Calculations on a (110)-oriented rocksalt CaTe surface (#225) (film 15.6 angstroms in thickness) with revPBE (remark: doubtful: it includes the strain energy of another functional's geometry) yield a γ_surf of 0.5 J/m2.
Calculations on a (100)-oriented tetragonal Al5Mn2 surface (#127) (film 8.8 angstroms in thickness) with PBEsol yield a density of states within about 0.2 eV of the Fermi energy of 0.571 states/eV per atom, an electron spin polarization in an energy window around EF of -26.38 % and a maximum atom-resolved spin moment of 2.836 μ_B.
With WC, we obtain for RuTe2 (Pa-3) a density of states within about 0.4 eV of the Fermi energy of 0.582 states/eV per atom.
With HSE06, we obtain for the (11-20) surface of CdInAlO4 (R3m) (8.4 Å film) a calculated direct gap Eg,dir of 2.541 eV.
Calculations on a 2D form of rhombohedral Be2PI (#160) (1L) with PBEsol+SOC (remark: doubtful) yield an ionization potential of 5.2 eV.
With SevenNet-l3i5 (machine-learned potential), we obtain for a Hg-for-Li substitution (Hg_{Li}) in Nowotny–Juza ZnLiN (on 1 of 16 sublattice sites) a ΔE_sub of 4.5 eV.
Calculations on a (11-20)-oriented rhombohedral AlInPSb surface (#160) (film 8.6 angstroms in thickness) with HSE06@PBE yield a calculated direct gap Eg,dir of 1.725 eV.
With PBEsol, we obtain for a (001)-oriented orthorhombic MoW2Si6 surface (#21) (film 13.3 angstroms in thickness) (remark: doubtful: it includes the strain energy of another functional's geometry) a γ_surf of 2.3 J/m2.
Calculations on Sc2Ge2S5 (P-3m1) with LDA yield a mean atomic volume of 19 A^3/atom.
Calculations on trigonal ordered Mg0.5Zn0.5O (#156) with PBE+D3 yield a calculated VBM–CBM gap of 1.8 eV. In experiments on Mg0.5Zn0.5O (alloy), the band gap is 4.5 eV (film, metastable solid solution).
With PBE+D3, we obtain for a (11-20)-oriented trigonal ordered In0.5Ga0.5Sb surface (#156) (film 8.9 angstroms in thickness) an E_vac − E_CBM of 3.8 eV.
Calculations on monoclinic GaIn4P3As2 (#8) with PBEsol yield a cell length a of 7.168 Å, a length of lattice vector b of 4.178 Å, a lattice parameter c of 17.18 Å, a crystal density of 5.028 g/cm3, a mean nearest-neighbour distance of 2.527 Å and an average distance d_avg from In to the 4 nearest atoms of 2.569 Å.
With MACE-MPA-0 (machine-learned potential), we obtain for a (010)-oriented orthorhombic PbCsBr3 surface (#62) (film 9.0 angstroms in thickness) a γ_surf of 0.1 J/m2.
Calculations on the (11-20) surface of Cd5S3SeTe (R3m) (8.5 Å film) with PBE+D3(BJ) yield an ionization potential of 5.6 eV.
Calculations on monoclinic Co8Nb3 (#12) with PBE yield a smallest interatomic separation of 2.508 Å.
Calculations on a neutral Ni-site vacancy (v_{Ni}) in rhombohedral NiCoV2Si2 (#160) (24-atom host supercell, chemical potentials taken from the elemental phases) with PBEsol yield a defect formation energy of 1.4 eV.